At the r2SCAN+rVV10 level, the band of the O-C stretch of CH3 bonded to O (one mode per cell) at the reacting site after the step O-H* + Hf(MeCp)2Me(OMe) → O-Hf(MeCp)Me(OMe)* + MeCpH on OH-terminated α-cristobalite SiO$_2$(101) with 4.9 single Si-OH groups per nm² (1.6 nm² cell) (remark: the product may have lower forms) shows a bond length averaged over the stretching bonds of 1.412 angstrom, a bond-projected interatomic force constant in Cartesian coordinates of 21.2 eV/Å² and a contrib. of named motion to band of 70 %.
At the r2SCAN+rVV10 level, the band of the Hf-F stretch of F bonded to Hf and Mo (one mode per cell) at the reacting site after the step O-MoF5* + H2O → O-MoF4(OH)* + HF (earlier: MoF6 binds at O-H and loses F as HF) on hydroxylated monoclinic HfO$_2$($\bar{1}$11) slab carrying 2.3 bridging and 2.3 terminal OH groups per square nanometer (1.3 nm² cell) (remark: other bonds also changed, which the equation doesn't show; the product may have lower forms) shows a bond length averaged over the stretching bonds of 2.134 angstrom and a bond-projected interatomic force constant in Cartesian coordinates of 6.0 eV/Å².
According to r2SCAN+rVV10, the band of the Si-Si stretch of SiH2 bonded to C and Si (mixed with the motion of the slab's own bonds; one mode per cell) at the reacting site after the step SiH3CH3(g) → SiH2CH3* + H* (at the two atoms of one dimer (bare Si and bare Si)) on clean Si$_{0.5}$Ge$_{0.5}$(001)(2×1) (2.5 nm² cell) (remark: the product may have lower forms) has a bond length averaged over the stretching bonds of 2.337 angstrom, a bond-projected interatomic force constant in Cartesian coordinates of 9.0 eV/Å² and a contrib. of named motion to band of 57 %.
According to DFT (PBEsol), the band of the Si-N stretch of NH bonded to two Si (mixed with the Si-N stretch of NH2 bonded to Si; one mode per cell) at the reacting site after the step N-H* + Hf(NMe2)4 → N-Hf(NMe2)3* + HNMe2 on Si$_3$N$_4$ (amorphous, surface NH$_2$: 4.3 nm⁻², surface NH: 4.3 nm⁻²) (1.2 nm² cell) (remark: one small patch, and a learned potential made the glass; the product may have lower forms) has a bond length averaged over the stretching bonds of 1.725 angstrom.
At the rev-vdW-DF2 level, the band of the Ru-C stretch of CH bonded to two C and Ru (one mode per cell) at the reacting site after the step RuCp2 → C10H9Ru* + H* (RuCp2 dissociates at a C-H bond of a ring) on clean (0001) surface of ruthenium (1.0 nm² cell) (remark: the product may have lower forms) shows a bond length averaged over the stretching bonds of 2.194 angstrom.
At the r2SCAN+rVV10 level, the band of the symmetric W-F stretch of F bonded to Mo and W (mixed with the Mo-F stretch of F bonded to Mo and W; one mode per cell) at the reacting site after the step WF4* → WF3* + F* (earlier: WF6 dissociates at its bond to F, then the fragment gives F to the face) on clean (110) surface of molybdenum (1.1 nm² cell) (remark: the product may have lower forms) shows a bond length averaged over the stretching bonds of 1.988 angstrom, a bond-projected interatomic force constant in Cartesian coordinates of 11.6 eV/Å² and a contrib. of named motion to band of 74 %.